Computed values

amorphous InGaZnO4 of low density (4.75 g/cm³), O atom (of a hydroxyl; neighbours Ga at 1.94 Å (which has 4 O), Zn at 2.19 Å (4 O), Zn at 2.21 Å (4 O); H at 0.989 Å; 0.99 Å from the defect) at interstitial H (charge +1; as a hydroxyl; nearest metals Ga at 2.4 Å, Ga at 2.6 Å, Zn at 2.7 Å, Zn at 2.9 Å and In at 3.2 Å) by r2SCAN (remark: not checked against measurements; a learned potential made the glass; without the cell's charged background, about 0.2 eV higher per unit of positive charge; with the core hole its sign may differ) => initial-state O 1s core-level shift (CLS) from the mean O binding energy in the defect-free film 1.18 eV, change in the atom's initial-state O 1s binding energy on introducing the defect 1.69 eV